Computed values

La4SiAsSe2 in P2/m; r²SCAN+rVV10; resistivity times mean free path along worst axis: 31.2 ×10⁻¹⁶ Ω m²
VPbNa2Cl6 in R3; r²SCAN+U+rVV10; electron density of states mass: 1.8 m_e; effective density of conduction states at 300 K: 6.2e+19 per cm³; distance to the next conduction band of its spin: 0.18 eV; distance to the conduction bottom of the other spin: 0.36 eV; hole mass: 7.4 m_e; hole density of states mass: 7.8 m_e
Rh12LaB6 in R-3m; DFT (r2SCAN); resistivity times mean free path along worst axis: 14.1 ×10⁻¹⁶ Ω m²
Am4O3Br4 in Pmm2; r²SCAN+rVV10; electrons per atom (filled shells, Br 4p): 5.2; band centre from the Fermi level (filled shells, Br 4p): -4.16 eV